Simulation summary

Within PBEsol, a (10-10)-oriented surface of hexagonal Mg6AuBi2 (P-62m, hexagonal) (13.2 Å thick) is found to have a N(E) within ~0.2 eV of EF of 0.188 states/eV per atom.
tetragonal Mg4Pt5Al (P4/mmm, tetragonal) was studied in r²SCAN, where its computed VBM–CBM gap equals 0.00 eV.
Within r²SCAN, tetragonal FeIr5 (P4/mmm, tetragonal) is found to have a N(E) within ~0.4 eV of EF of 0.832 states/eV per atom and a highest spin magnetic moment among all atomic sites of 3.062 Bohr magnetons.
The (001) surface of RuAs3 (P-1) (11.6 Å film) was studied in r²SCAN, where its surface formation energy equals 1.27 J m⁻².
Within PBEsol, the (110) surface of ScCoPtGa (F-43m) (4.3 Å film) is found to have a computed VBM–CBM gap of 0.00 eV.
trigonal Ca6Sb5P (P31m, trigonal) was studied in PBEsol, where its reflectance R at λ = 589 nm equals 32.63 %, its refractive index at a wavelength of 589 nm equals 2.889, its extinction coefficient k at 589 nm equals 1.424, its refractive index at a wavelength of 193 nm equals 1.311 and its extinction coefficient k at 193 nm equals 2.123.
A film, in (100) orientation, of Pd5Au7 (~13 Å slab cut parallel to the {10-12} planes of the hexagonal parent structure) was studied in PBEsol, where its a-axis length equals 2.829 angstrom, its lattice constant b equals 10.51 angstrom, its average nearest-neighbor distance equals 2.779 angstrom and its geometric thickness (center to center of the outermost atoms) equals 11.23 angstrom.
monoclinic CaNb3O8 (Cm, monoclinic) was studied in PBEsol, where its N(E) within ~0.4 eV of EF equals 0.259 states/eV per atom.